DFT results

Task: estimate the HISS result for TiTeS (Cm) (remark: doubtful: it includes the strain energy of another functional's geometry).
Answer: energy of mixing from TiTe2 and TiS2 in the R3m structure 0.152 meV/atom